formula & space group & case & method & remark & E$_{vac}$ − E$_{F}$ [eV] \\
\hline
AgBrCl & Cm, no. 8 & sheet, 3 layers & r2SCAN meta-GGA & doubtful & 6.53 \\